[HSE06] Ag5Te2Se [C2/c] (remark: doubtful: it includes the strain energy of another functional's geometry): formation energy = -0.07 eV per atom
[LDA] CdTe [Pbca, No. 61] (remark: doubtful: it includes the strain energy of another functional's geometry): formation energy = -0.29 eV per atom; vs experimental value: CdTe (zincblende, F-43m): formation enthalpy = -22.1 kcal/mol
[HSE06] ScYO4 [Cm, No. 8]: calculated smallest direct gap = 5.608 eV
[LDA] YLa6S8 [I4/mmm, No. 139], neutral Y_La, 30-atom supercell: density of states within about 0.4 eV of the Fermi level = 0.413 states/eV per atom
[PBEsol] Sc4Ga2O, (100) film, about 8 Å thick (on the ordered crystal's own axes): density of states within about 0.2 eV of the Fermi level = 0.842 states/eV per atom
[r2SCAN] V3TiO6 [R3, No. 146]: magnetic moment = 0.70 μB per atom
[MS0] ZnAu2Ca2 [P4/mbm, No. 127]: density of states within about 0.2 eV of the Fermi level = 0.520 states/eV per atom
[r2SCAN] Zn3Cd2S5 [Cm, No. 8], (010) slab, 5.8 Å slab: ionization energy = 6.18 eV
[TM] Nb2Ta3C2N3 [P3m1, No. 156], neutral V_N (next to 6 Ta), 40-atom supercell: density of states within about 0.4 eV of the Fermi level = 0.440 states/eV per atom
[r2SCAN] Ti3Hf3C2N4 [P4mm, No. 99]: density of states within about 0.4 eV of the Fermi level = 0.290 states/eV per atom
[PBEsol] Cr2Mn [P-3m1], (11-20) surface, 9.8 Å film: density of states within about 0.2 eV of the Fermi level = 1.471 states/eV per atom
[r2SCAN] Pt3V [P6_3/mmc, No. 194], Cu_Pt, 1 out of 18: lattice constant a = 5.491 Å, lattice constant c = 4.478 Å, mean distance from the doped site to its 12 nearest neighbours = 2.718 Å, change in volume per atom = -0.802 %
[PBEsol] RuSeTe [P2_13, No. 198], (001) slab, 12.3 Å slab: surface energy = 1.10 J/m²
[r2SCAN] BaOsCoO6 [P312], (11-20) surface, 5.1 Å film: largest spin moment on one atom = 2.624 μB
[PBEsol] Ti2IrRhNi2Al2 [P-4m2], neutral Al vacancy, 32-atom cell, from the pure elements: formation energy = 3.07 eV
[r2SCAN] ZnPt2Rh [Cmmm, No. 65], neutral V_Pt, vs. pure elements, 32 atoms/cell: formation energy = 1.92 eV